Compound  Case  Theory  Remark  Result
reaction MoH2Cp2* + H* → MoHCp2* + H2* on Mo(110) precovered with 11.4 H per nm²  slab cell with a surface area of 1.75 nm²  harmonic transition-state theory on RPBE//rev-vdW-DF2  an adsorbate's ring lies on the surface, and has nearly left its metal; an adsorbed state may be short-lived; the barrier may be far too high, as the path may not begin at the reactant's lowest pose; may be too fast, as any rise to the separated fragments isn't counted  log10(k$_f$/s⁻¹) at 200 °C, per site at unit coverages -18.7; log10(k$_f$/s⁻¹) at 300 °C, per site at unit coverages -12.9; log10(k$_f$/s⁻¹) at 400 °C, per site at unit coverages -8.9
the reaction PO* → O* + P* on Rh(100)  -  harmonic transition-state theory on RPBE//rev-vdW-DF2  -  base-10 logarithm of the forward reaction rate constant in s⁻¹ at 200 °C -6.0; base-10 logarithm of the forward reaction rate constant in s⁻¹ at 300 °C -2.8; base-10 logarithm of the forward reaction rate constant in s⁻¹ at 400 °C -0.5; common logarithm of the rate constant of the back reaction in s⁻¹ per site, at 300 °C and unit coverages 0.2
Ir(cyclo[C(CH$_2$CH$_2$)CHCHCHCH])(chd)* dissociation on Ir(100) (forming Ir(chd)* + cyclo[C(CH$_2$CH$_2$)CHCHCHCH]*)  chd: 1,3-cyclohexadiene  harmonic transition-state theory on optB88-vdW//rev-vdW-DF2  the same calculation in rev-vdW-DF2 missed its lab check on barriers; an adsorbate's ring lies on the surface, and has nearly left its metal  base-10 logarithm of the forward reaction rate constant in s⁻¹ at 200 °C 4.5; base-10 logarithm of the forward reaction rate constant in s⁻¹ at 300 °C 6.0; base-10 logarithm of the forward reaction rate constant in s⁻¹ at 400 °C 7.1
reaction Ru(cymene)(chd)* + O* → Ru(cyclo[C(C(CH3)2)CHCHC(CH3)CHCH])(chd)* + OH* on Ru(0001) precovered with 7.5 O per nm²  1.59 nm² cell, chd: 1,3-cyclohexadiene, cymene: p-cymene  harmonic transition-state theory on r2SCAN+rVV10//rev-vdW-DF2  the same calculation in rev-vdW-DF2 missed its lab check on clean surfaces' barriers; includes a transfer of charge that depends on the cell, and is probably overstated; may be too fast, as any rise to the separated fragments isn't counted  log10(k$_f$/s⁻¹) at 200 °C, per site at unit coverages 5.0; log10(k$_f$/s⁻¹) at 300 °C, per site at unit coverages 6.5; log10(k$_f$/s⁻¹) at 400 °C, per site at unit coverages 7.5